| Formula | System | Functional | Remark | Result |
|---|---|---|---|---|
| amorphous In-Ga-Zn oxide (In:Ga:Zn = 2:2:1) | Ga atom (with a share of the trapped electrons; neighbours O at 1.85, 1.87 and 1.91 Å; nearest metal In at 2.69 Å; 5.87 Å from the defect) at interstitial H (charge -1; as a hydroxyl; nearest metals Zn at 2.5 Å, In at 2.6 Å, In at 2.6 Å, Zn at 2.9 Å and Ga at 3.0 Å) | r²SCAN | such values missed their lab check; a learned potential made the glass; metals trap two of the electrons, and in HSE06 such forms are almost never as stable as charge +1; includes a lasting rearrangement of the glass | ⁷¹Ga QCC (C_Q) -15.7 MHz; η (EFG) 0.61 |
| Si-I | vacancy–fluorine complex (V_Si–F_i), charge -1, spin 1, about C3v symmetry, nucleus: Si with 4 Si at 2.36 to 2.37 Å, 2.36 Å from the atom with the most spin, mean of 6 alike | r2SCAN on HSE06 geometries | - | net spin within the atom's Voronoi cell 0.036 electrons |
| Ru(0001)-(2×2) with 0.25 ML of O in hcp sites | C atom (bonded to 3 H and Si; one of 3 alike) of intact adsorbed SiMe3F, adsorbed at a surface density of 0.99 × 10¹⁴ per cm² | r2SCAN ΔSCF on r2SCAN+rVV10 geometries | not checked against measurements; the hole is probably overscreened in this small cell | core-level C 1s binding-energy shift (relative to C bonded to 3 H and Si in gaseous SiMe3F, after adding the adsorbate-free surface's work function) -0.56 eV; final-state (screening) part of the C 1s shift (relative to C bonded to 3 H and Si in gaseous SiMe3F, after adding the adsorbate-free surface's work function) -1.47 eV |
| the gas-phase dissociation SnMe3(OPh)⁻ → SnMe3⁻ + OPh | - | ωB97M-V//ωB97X-D3(BJ) | not checked against measurements | dissociation energy D_0 1.50 eV |
| 180° DW on (21-30) in wurtzite-type AlN | stepped IDB* (a kink each 2½ cells), propagating through movement of those kinks, under +5% c-plane biaxial strain | r2SCAN+rVV10 | not checked against measurements; small changes of the gap are unreliable | theoretical Eg (of a single domain, on the supercell's k-mesh) 3.86 eV; theoretical Eg (with the walls, on the supercell's k-mesh) 3.78 eV; valence band maximum relative to that of a single domain 0.06 eV; conduction band edge relative to a single domain's -0.03 eV |
| low-density a-InGaZnO4 model with ρ = 4.75 g·cm⁻³ | Zn atom (bonded to 3 O; to 4 O without the defect; 2.24 Å from the defect) at an O vacancy (charge 0; the missing O was bonded to 1 In, 1 Ga and 1 Zn; nearest metals Ga at 1.5 Å, In at 1.9 Å, Zn at 2.2 Å, Ga at 3.3 Å and Ga at 3.4 Å) | r²SCAN | not checked against measurements; a learned potential made the glass; with the core hole its sign may differ | initial-state ΔBE(Zn 1s) vs. the Zn mean in the defect-free film 0.51 eV; initial-state ΔBE(Zn 1s) vs. the same atom without the defect 1.07 eV |
| SiH(NMe2)3 adsorbed on bare α-quartz SiO2(0001), closed by siloxane bridges | coverage 0.70 × 10¹⁴ cm⁻², molecular state | r2SCAN+rVV10 | not checked against measurements | adsorbate binding energy Eb (more negative = stronger binding) -0.54 eV |
| first TS of the aqueous Sc(OH)2(H2O)-NHSc(OH)2(H2O) + HF reaction (Sc-N bond breaking, cluster model of ScN) | 3 further explicit waters, etchant at 1 mol/L, a path on which the metal first binds the new group; at this point: Sc-F forms | B3LYP-D4/C-PCM | - | r(Sc–N_leaving) 2.203 angstrom; abs(ν_imag) 93 cm^-1; r(Sc–F, forming) 3.136 angstrom; attack angle relative to the bond to the leaving group 80 ° |